DFT results

Compound	Space group	Functional	Remark	ΔHf [eV atom⁻¹]	measured
wurtzite AlP	P63mc	DFT (r2SCAN)	-	-0.74	AlP (F-43m): formation enthalpy = -166.5 kJ/mol (single crystal, 298 K)
NbMoS4	Cm	SevenNet-l3i5 (machine-learned potential)	doubtful: it includes the strain energy of another functional's geometry	-0.93	-
In3As2Sb	#44	MACE-MPA-0 (machine-learned potential)	-	-0.19	-
Pr2SnPb2	#127	PET-OMat-S (machine-learned potential)	-	-0.52	-
Li2TaNbO6	C2	SevenNet-l3i5 (machine-learned potential)	-	-2.55	-
AuGaSeTe	#99	DFT-PBEsol	-	-0.04	-
IrCo2Ni	#11	DFT-PBEsol	-	0.04	-
Y2Sc2InN5	#160	SevenNet-l3i5 (machine-learned potential)	-	-1.39	-
ZrHfO4	P4/mmm	DFT-PBE	-	-3.46	-
Hg2Cd2O3Te	#123	DFT-PBEsol	-	-0.32	-
Ni3Cu3Sn2	Pm	DFT-PBEsol	-	-0.13	-
ordered Mg0.5Zn0.5O	#8	r2SCAN+D4	doubtful: it includes the strain energy of another functional's geometry	-2.33	-
Na2LiNbO4	#187	DFT (r2SCAN)	doubtful: it includes the strain energy of another functional's geometry	-2.05	-
Mn2AgZn	#123	SevenNet-0 (machine-learned potential)	doubtful: it relaxed to a cell whose proportions differ from the given one's by over 8%	0.16	-
ZnIn2S4	#39	DFT (r2SCAN)	-	-0.81	-
ThFe2	#227	PET-OMat-S (machine-learned potential)	-	-0.01	-
RhPt3O8	#10	vdW-DF2	-	-0.84	-
TaHf5	P-62m	DFT-PBEsol	-	0.09	-
PbZnS2	R-3m	DFT-PBE	-	-0.46	-
Ni2Fe3	#71	DFT-PBE	-	-0.01	-
Lu2Sn2O7	#227	MACE-MPA-0 (machine-learned potential)	-	-2.76	-
rock-salt HfN	-	PET-OMat-S (machine-learned potential)	-	-1.81	formation enthalpy = -88.2 kcal/mol, or -1.91 eV/atom (B1, 298 K)
Co2OTe	#156	DFT (r2SCAN)	doubtful: it includes the strain energy of another functional's geometry	-0.33	-
NaLaTi2O6	#123	DFT (r2SCAN)	-	-3.33	-
HfZrTi2Te8	#10	PET-MAD-S 1.6 (machine-learned potential)	doubtful: it includes the strain energy of another functional's geometry	-0.93	-
MgLaGa	#189	DFT-PBEsol	-	-0.48	-
LaBiSc2O6	I-42m	DFT-PBE	-	-2.84	-
Sr2TaTiO6	#225	DFT-PBEsol	-	-3.18	-
Ir3Ni3GeSi2	#174	PET-OMat-S (machine-learned potential)	-	-0.42	-
ordered Mg0.5Zn0.5Se	#156	PBEsol+D3(BJ)	-	-0.84	-
Au3In5Sn3Sb	Amm2	DFT (r2SCAN)	doubtful: it includes the strain energy of another functional's geometry	-0.11	-
Al2O2Se	#139	WC	doubtful: it includes the strain energy of another functional's geometry	-1.94	-